DFT results

Calculations on ordered Rb0.5K0.5Cl(110) surface [Fm-3m, #225] (5.4 Å film) with HSE06 yield an electron affinity χ of 1.07 eV.
With PET-OMat-S (machine-learned potential), we obtain for a substitutional Mn impurity at the Ru site (MnRu) in RuTa2W2 [I4/mmm, #139] (1 in 5) an energy of substitution of 0.27 eV.
With PBEsol, we obtain for Ga4GeLaRhSi [P4mm, #99] a near-Fermi-level density of states (DOS, window half-width ≈ 0.4 eV) of 0.342 states/eV per atom, a polycrystalline shear modulus in the Voigt-Reuss-Hill approximation of 35.50 GPa, a VRH Young's modulus of 95.06 GPa, a highest phonon frequency at q = 0 for the cell used in the calculation of 376.1 cm⁻¹, a formation energy referenced to the P4/mmm phases of LaRhGa4Si2 and LaRhGa4Ge2 of -0.105 meV atom⁻¹ and a Voigt-Reuss-Hill Poisson ratio ν_VRH of 0.339.
With HSE03, we obtain for Ti5Ge3 [Fmmm] a near-Fermi-level density of states (DOS, window half-width ≈ 0.4 eV) of 0.834 states/eV per atom.